DFT results

crystal  space group  method  result
Cs3Ag2CaCl9  P-3m1  r²SCAN+rVV10  bare conduction-electron plasma energy Ep 0.93 eV; smallest principal value of unscreened ħω_p 0.60 eV; energy of the lowest plasmon mode 1.60 eV; energy width of the transparent range above the plasmon 0.03 eV; solar absorptance at zero transmittance 74 %; visible light transmittance of a 10 nm film 90 %
NiPd  R-3m  r²SCAN  worst-axis ρ0λ 13.1 ×10⁻¹⁶ Ω m²; charge-current spin polarization Pj 26 %